Simulation summary

formula & space group & theory & remark & highest zone-center phonon frequency [cm⁻¹] \\
\hline
ordered Sr0.5Ca0.5S & R-3m & AM05 & without LO-TO splitting & 250 \\
Hf2FeCoAl8 & I4/mmm & DFT-HSE06 & without LO-TO splitting & 421 \\